DFT results

Q: What does r2SCAN meta-GGA give for O interstitial in amorphous InGaZnO4 (cooling rate 3 K/ps) (at a site where it rests at charge 0 as a peroxide ion, with O bonded to Ga at 1.98 Å, In at 2.39 Å, In at 2.48 Å, and O bonded to Zn at 2.09 Å, Zn at 2.12 Å, Ga at 2.13 Å) (remark: a learned potential made the glass; not checked against measurements, and a related check on crystals missed; a single hole may be bound too weakly; one site in one model; includes a lasting rearrangement of the glass)?
A: The effective correlation energy U is -0.56 eV.

Task: estimate the TASK result for oxygen vacancy (V_O) in the vicinity of the Si4O5N2/Si(001) interface (2.8 Å into the amorphous Si4O5N2 from interface 1, at a site bonded to 2 Si) (remark: one site in one model; includes a wider rearrangement of the stack; not converged with the cell's size; the same calculation in HSE06 missed its lab check).
Answer: effective correlation energy U (charge +1) -0.37 eV

Q: What does HSE06 hybrid DFT give for near-interface V_O in a SiO2/Si3N4 stack (1.4 Å into the amorphous SiO2 from interface 2, at a site bonded to 2 Si) (remark: one site in one model; the defect moves or rebonds away from this site; this method missed its lab check)?
A: The effective correlation energy U (charge +1) is -0.60 eV.

Task: estimate the HSE06 hybrid DFT result for extra H atom at an interstitial site near the amorphous HfO2/amorphous InGa3Zn2O8 interface (3.3 Å into the amorphous InGa3Zn2O8 from interface 2, bonded to 1 O at charge +1, bonded to 1 O at charge -1) (remark: one site in one model; includes a wider rearrangement of the stack; the H stays a proton, with its electrons on the stack's own atoms; not converged with the cell's size; a charge may be bound only by the small cell; its depth differs with its charge; this method missed its lab check).
Answer: effective correlation energy U (charge 0) -1.33 eV

Q: What does HISS give for N on O's site in amorphous Ga-Zn oxide (Ga:Zn = 2:1) (at an O site originally bonded to Ga at 1.85 Å, Ga at 1.92 Å, Zn at 2.20 Å, Zn at 2.24 Å) (remark: a learned potential made the glass; not checked against measurements, and a related check on crystals missed; a single hole may be bound too weakly; one site in one model; may include the glass's own relaxation)?
A: The effective correlation energy U is 0.50 eV.

Q: What does r2SCAN meta-GGA give for an O vacancy near the interface of SiO2 on 4H-SiC(1-100) (1.2 Å into the amorphous SiO2 from interface 2, at a site bonded to 2 Si) (remark: one site in one model; the same calculation in HSE06 missed its lab check)?
A: The effective correlation energy U (charge +1) is 0.06 eV.

Task: estimate the r2SCAN meta-GGA result for interstitial oxygen in amorphous indium zinc oxide (In:Zn = 1:2) (at a site where it rests at charge 0 as a peroxide ion, with O bonded to Zn at 2.04 Å, Zn at 2.05 Å, Zn at 2.11 Å, and O bonded to Zn at 2.01 Å, Zn at 2.02 Å) (remark: a learned potential made the glass; not checked against measurements, and a related check on crystals missed; a single hole may be bound too weakly; one site in one model; in a larger cell the conduction band may take its electrons).
Answer: effective correlation energy U -0.26 eV

Task: estimate the TASK result for an O vacancy near an interface of the HfO2/SiO2/Si(110) stack (4.8 Å into the amorphous HfO2 from interface 2, the first interface of SiO2 with HfO2, at a site bonded to 3 Hf) (remark: one site in one model; not converged with the cell's size; a lower structure may be missing; the same calculation in HSE06 missed its lab check).
Answer: effective correlation energy U (charge +1) 0.10 eV

Task: estimate the HISS result for the O2 interstitial in amorphous In-Zn oxide with a cation ratio of In:Zn = 5:1 (at a site beside a void where it rests at charge 0 as a triplet O2 molecule, with O bonded to no metal, and O bonded to no metal) (remark: a learned potential made the glass; not checked against measurements, and a related check on crystals missed; one site in one model).
Answer: effective correlation energy U 0.22 eV

Task: estimate the DD-PBE0 result for an interstitial O2 molecule in 1:2:1 amorphous In-Ga-Zn oxide (ratio In:Ga:Zn) (at a site beside a void where it rests at charge 0 as a triplet O2 molecule, with O bonded to In at 2.59 Å, and O bonded to In at 2.45 Å) (remark: a learned potential made the glass; not checked against measurements, and a related check on crystals missed; one site in one model; includes a lasting rearrangement of the glass).
Answer: effective correlation energy U 0.93 eV

Q: What does HSE06 (relaxed in HSE06) give for interstitial O in amorphous In-Ga-Zn oxide (In:Ga:Zn = 1:1:2) (at a site where it rests at charge 0 as a peroxide ion, with O bonded to Ga at 1.96 Å, Zn at 2.06 Å, and O bonded to Ga at 1.88 Å, Zn at 1.93 Å) (remark: a learned potential made the glass; not checked against measurements, and a related check on crystals missed; one site in one model)?
A: The effective correlation energy U is -0.35 eV.

Task: estimate the r2SCAN meta-GGA result for an interstitial O2 molecule in 3:2:1 amorphous In-Ga-Zn oxide (ratio In:Ga:Zn) (at a site beside a void where it rests at charge 0 as a triplet O2 molecule, with O bonded to no metal, and O bonded to no metal) (remark: a learned potential made the glass; not checked against measurements, and a related check on crystals missed; one site in one model; includes a lasting rearrangement of the glass).
Answer: effective correlation energy U -0.55 eV

Task: estimate the HISS result for an interstitial O2 molecule in amorphous In-Ga oxide (In:Ga = 2:1) (at a site beside a void where it rests at charge 0 as a triplet O2 molecule, with O bonded to In at 2.60 Å, and O bonded to In at 2.54 Å) (remark: a learned potential made the glass; not checked against measurements, and a related check on crystals missed; one site in one model; includes a lasting rearrangement of the glass).
Answer: effective correlation energy U 0.00 eV

Task: estimate the r2SCAN meta-GGA result for near-interface N vacancy in SiO2/GaN(1-100) (0.6 Å into the GaN from interface 2, at a site bonded to 3 Ga + 1 Si) (remark: one site in one model; the defect moves or rebonds away from this site; includes a wider rearrangement of the stack; not converged with the cell's size; the same calculation in HSE06 missed its lab check).
Answer: effective correlation energy U (charge +2) -0.46 eV and effective correlation energy U (charge +1) 2.03 eV

Task: estimate the r2SCAN meta-GGA result for the nitrogen-on-oxygen substitutional defect in amorphous indium-gallium-zinc oxide (In:Ga:Zn molar ratio of 2:1:1) (at an O site originally bonded to Zn at 1.97 Å, In at 2.16 Å, In at 2.18 Å, In at 2.26 Å) (remark: a learned potential made the glass; not checked against measurements, and a related check on crystals missed; a single hole may be bound too weakly; one site in one model).
Answer: effective correlation energy U 0.38 eV

Task: estimate the r2SCAN meta-GGA result for a Ga vacancy near the interface of Al2O3 on GaN(0001) (6.1 Å into the GaN from interface 1, the Ga face, (0001), of GaN against Al2O3, at a site bonded to 4 N) (remark: one site in one model; a broken-symmetry spin state; the same calculation in HSE06 missed its lab check).
Answer: effective correlation energy U (charge 0) 0.91 eV

Q: What does HISS give for an O vacancy near the interface of monoclinic ZrO2(001) on amorphous SiO2 (4.9 Å into the amorphous SiO2 from interface 1, at a site bonded to 2 Si) (remark: one site in one model; the same calculation in HSE06 missed its lab check)?
A: The effective correlation energy U (charge +1) is -0.79 eV.

Q: What does TASK give for a Si₂Ge≡Ge• centre near the SiO2/relaxed Si0.75Ge0.25(001) interface (0.9 Å into the Si0.75Ge0.25 from interface 1) (remark: one site in one model; the same calculation in HSE06 failed its lab check on Si and SiC)?
A: The effective correlation energy U (charge 0) is 0.95 eV.

Q: What does HISS give for oxygen vacancy (V_O) close to the interface between amorphous Al2O3 and amorphous InGa3Zn2O8 (1.9 Å into the amorphous Al2O3 from interface 1, at a site bonded to 2 Al + 1 Ga) (remark: one site in one model; a nearby site is lower; a lower state of another sort isn't counted; a lower structure may be missing; the same calculation in HSE06 missed its lab check)?
A: The effective correlation energy U (charge +1) is -0.42 eV.

Q: What does HISS give for a +2 charged peroxide defect (self-trapped holes) in amorphous indium gallium zinc oxide (In:Ga:Zn = 3:1:2) (on atoms within a few Å of an O site at the top of the valence band, originally bonded to Ga at 1.97 Å, Zn at 1.97 Å, Zn at 2.01 Å, Zn at 2.03 Å) (remark: a learned potential made the glass; not checked against measurements, and a related check on crystals missed; a single hole may be bound too weakly; one site in one model)?
A: The effective correlation energy U is -0.98 eV.

Task: estimate the r2SCAN meta-GGA result for an interstitial O2 molecule in amorphous In-Ga-Zn oxide (In:Ga:Zn = 3:1:1) (at a site beside a void where it rests at charge 0 as a triplet O2 molecule, with O bonded to no metal, and O bonded to no metal) (remark: a learned potential made the glass; not checked against measurements, and a related check on crystals missed; one site in one model).
Answer: effective correlation energy U 0.46 eV

Task: estimate the HISS result for an interstitial O2 molecule in 5:1:3 amorphous In-Ga-Zn oxide (ratio In:Ga:Zn) (at a site beside a void where it rests at charge 0 as a triplet O2 molecule, with O bonded to no metal, and O bonded to no metal) (remark: a learned potential made the glass; not checked against measurements, and a related check on crystals missed; one site in one model).
Answer: effective correlation energy U 0.40 eV

Task: estimate the HSE06 (relaxed in HSE06) result for amorphous indium gallium zinc oxide (In:Ga:Zn = 1:3:6 in atomic ratio) with interstitial oxygen (at a site where it rests at charge 0 as a peroxide ion, with O bonded to Ga at 1.93 Å, Ga at 1.95 Å, and O bonded to Zn at 1.97 Å, Zn at 2.05 Å) (remark: a learned potential made the glass; not checked against measurements, and a related check on crystals missed; one site in one model; includes a lasting rearrangement of the glass).
Answer: effective correlation energy U -0.23 eV

Task: estimate the DD-PBE0 result for one N atom replacing one O atom in amorphous In-Ga oxide (In:Ga atomic ratio 3:1) (at an O site originally bonded to Ga at 1.84 Å, Ga at 1.98 Å, In at 2.24 Å, In at 2.43 Å) (remark: a learned potential made the glass; not checked against measurements, and a related check on crystals missed; a single hole may be bound too weakly; one site in one model).
Answer: effective correlation energy U -0.53 eV